With PBE, we obtain for α-Ti (space group P63/mmc) (-1% biaxial strain in the (0001) plane) a strain normal to the (0001) plane of 0.835 %.